DFT results

Q: What does binary-encounter-Bethe (BEB) theory on Hartree-Fock orbitals with an ωB97M-V threshold give for gaseous Al(NMe3) (name: (trimethylamine)aluminium) (remark: not checked against measurements)?
A: The Maxwellian electron-impact ionization rate coefficient at Te = 2 eV is 7.7e-15 m³/s, the Maxwellian electron-impact ionization rate coefficient at Te = 3 eV is 2.2e-14 m³/s, the Maxwellian electron-impact ionization rate coefficient at Te = 5 eV is 6.3e-14 m³/s and the Maxwellian electron-impact ionization rate coefficient at Te = 10 eV is 1.8e-13 m³/s.